Simulation summary

With DFT (PBEsol), we obtain for B4NAs2Sb [I-42m] (at 0.5 GPa) a lowest q = 0 optical phonon frequency ν_opt (minus sign if imaginary) of 184.9 cm⁻¹, an average electronic part of the relative permittivity of 11.35 and a mean long-wavelength refractive index of 3.369.

Calculations on Ca₂ZrFeO₆ [#225] (on the lattice of Ba2ZrFeO6) with r2SCAN meta-GGA yield a lowest q = 0 optical phonon frequency ν_opt (minus sign if imaginary) of -176.2 cm⁻¹.

With r2SCAN meta-GGA, we obtain for cadmium oxide [#160] a lowest q = 0 optical phonon frequency ν_opt (minus sign if imaginary) of 45.07 cm⁻¹, an average κ_L at 300 K of 11.61 W/m·K, a κ_ph(300 K) perpendicular to the c axis of 11.51 W/m·K, a κ_ph ∥ c at 300 K of 11.79 W/m·K and an isotopically pure lattice thermal conductivity κ_pure at 300 K, averaged over x, y and z of 12.01 W/m·K.

Calculations on Hf₂RhNi [#123] with PET-OMat-S (machine-learned potential) yield a lowest q = 0 optical phonon frequency ν_opt (minus sign if imaginary) of 75.50 cm⁻¹.

Calculations on HfMoS₃Te [#156] with HSE06+D3(BJ) yield a lowest q = 0 optical phonon frequency ν_opt (minus sign if imaginary) of 30.40 cm⁻¹.

Calculations on Li₂MgSnTe₄ [#10] with DFT (PBEsol) yield a lowest q = 0 optical phonon frequency ν_opt (minus sign if imaginary) of 17.91 cm⁻¹.

Calculations on Re2SSeTe2 [P3m1] with r2SCAN+D3(BJ) yield a lowest q = 0 optical phonon frequency ν_opt (minus sign if imaginary) of 23.25 cm⁻¹.

With HSE06 hybrid DFT, we obtain for CaLaGa₄ [#44] a lowest q = 0 optical phonon frequency ν_opt (minus sign if imaginary) of 61.84 cm⁻¹.

Calculations on ScRbO₂ [#194] with PBEsol+U yield a lowest q = 0 optical phonon frequency ν_opt (minus sign if imaginary) of -107.8 cm⁻¹.

With SG4, we obtain for BaCaAs₂ [#187] (-2% uniaxial strain along [1-100]) a lowest q = 0 optical phonon frequency ν_opt (minus sign if imaginary) of 95.12 cm⁻¹.

Calculations on Cd₃SbClI₂ [#6] with MACE-MPA-0 (machine-learned potential) yield a lowest q = 0 optical phonon frequency ν_opt (minus sign if imaginary) of 19.33 cm⁻¹.

Calculations on Ta₂Ni [#69] with r2SCAN meta-GGA yield a lowest q = 0 optical phonon frequency ν_opt (minus sign if imaginary) of 89.07 cm⁻¹.

Calculations on chalcopyrite magnesium silicon arsenide (+1.5% biaxial strain in the (001) plane) with r2SCAN meta-GGA yield a lowest q = 0 optical phonon frequency ν_opt (minus sign if imaginary) of 87.89 cm⁻¹.

Experimentally, unstrained Bi2O3 (α (bismite), P21/c) has a refractive index of 2.42 (at 589 nm). With r2SCAN meta-GGA, we obtain for HP-Bi2O3 [P31c] (-1.6% biaxial strain in the (0001) plane) a lowest q = 0 optical phonon frequency ν_opt (minus sign if imaginary) of 29.46 cm⁻¹, an average electronic part of the relative permittivity of 6.608, a mean long-wavelength refractive index of 2.571 and a n_e − n_o of 0.020.

Calculations on SrScAgTe₃ [#63] with HSE06 hybrid DFT yield a lowest q = 0 optical phonon frequency ν_opt (minus sign if imaginary) of 38.32 cm⁻¹.

Calculations on InAl2P2N [I-4m2] with PET-OMat-S (machine-learned potential) yield a lowest q = 0 optical phonon frequency ν_opt (minus sign if imaginary) of 81.41 cm⁻¹, an average κ_L at 300 K of 13.42 W/m·K, a κ_ph(300 K) perpendicular to the c axis of 16.66 W/m·K and an isotopically pure lattice thermal conductivity κ_pure at 300 K, averaged over x, y and z of 13.44 W/m·K.

Calculations on Ba₄AsBiO [#107] with r2SCAN meta-GGA yield a lowest q = 0 optical phonon frequency ν_opt (minus sign if imaginary) of 40.30 cm⁻¹, an average κ_L at 300 K of 0.751 W/m·K, a κ_ph(300 K) perpendicular to the c axis of 0.836 W/m·K, a κ_ph ∥ c at 300 K of 0.581 W/m·K and an isotopically pure lattice thermal conductivity κ_pure at 300 K, averaged over x, y and z of 0.751 W/m·K.

With r2SCAN meta-GGA, we obtain for Rb2LaScS4 [P2/m] a lowest q = 0 optical phonon frequency ν_opt (minus sign if imaginary) of 59.36 cm⁻¹, an average electronic part of the relative permittivity of 4.712 and a mean long-wavelength refractive index of 2.171.

With DFT (PBEsol), we obtain for RbIrTe2 [P-3m1] a lowest q = 0 optical phonon frequency ν_opt (minus sign if imaginary) of 62.00 cm⁻¹.

Calculations on Au2ZrP2 [P-3m1] with DFT (PBEsol) yield a lowest q = 0 optical phonon frequency ν_opt (minus sign if imaginary) of 57.56 cm⁻¹.

With HSE06 hybrid DFT, we obtain for Mg₂SnS₃O [#8] (+5.4% shear strain between [001] and [010]) a lowest q = 0 optical phonon frequency ν_opt (minus sign if imaginary) of 84.43 cm⁻¹.

Calculations on Sr2MgAlIn2 [Cm] (+0.75% uniaxial strain along [010]) with DFT (PBEsol) yield a lowest q = 0 optical phonon frequency ν_opt (minus sign if imaginary) of 65.47 cm⁻¹.

With DFT-LDA, we obtain for cubic perovskite YAlO3 [Pm-3m] a lowest q = 0 optical phonon frequency ν_opt (minus sign if imaginary) of -55.99 cm⁻¹.

Calculations on L10 iron platinum [#123] with DFT-LDA yield a lowest q = 0 optical phonon frequency ν_opt (minus sign if imaginary) of 171.6 cm⁻¹.

With PET-OMAD-S (machine-learned potential), we obtain for In₃Ga₂AsSb₄ [#160] a lowest q = 0 optical phonon frequency ν_opt (minus sign if imaginary) of 26.14 cm⁻¹.

Experimentally, CeO2 (Fm-3m) has an electronic permittivity of 5.31 (fluorite) and a refractive index of 2.31 (at 589 nm). With DFT (PBEsol), we obtain for fluorite ceria a lowest q = 0 optical phonon frequency ν_opt (minus sign if imaginary) of 279.8 cm⁻¹, an average electronic part of the relative permittivity of 7.821, a mean long-wavelength refractive index of 2.797 and a n_e − n_o of 0.000.

Calculations on 1T-titanium diselenide (+3.6% uniaxial strain along [11-20], other dimensions held) with rVV10 yield a lowest q = 0 optical phonon frequency ν_opt (minus sign if imaginary) of 102.9 cm⁻¹.

Calculations on TiV2Co6Sn3 [Immm] with r2SCAN meta-GGA yield a lowest q = 0 optical phonon frequency ν_opt (minus sign if imaginary) of 56.91 cm⁻¹.

Calculations on LaGaSe₂ [#4] (+3% biaxial strain in the (001) plane) with HSE06 hybrid DFT yield a lowest q = 0 optical phonon frequency ν_opt (minus sign if imaginary) of 57.81 cm⁻¹.

Calculations on Au₂BrI [#113] (+1% uniaxial strain along [110]) with rVV10 yield a lowest q = 0 optical phonon frequency ν_opt (minus sign if imaginary) of 20.59 cm⁻¹.

With vdW-DF3-opt1, we obtain for strontium carbide [#136] a lowest q = 0 optical phonon frequency ν_opt (minus sign if imaginary) of -85.89 cm⁻¹.

With r2SCAN+D3(BJ), we obtain for carbonyl sulfide [#160] (at 3 GPa) a lowest q = 0 optical phonon frequency ν_opt (minus sign if imaginary) of 157.4 cm⁻¹.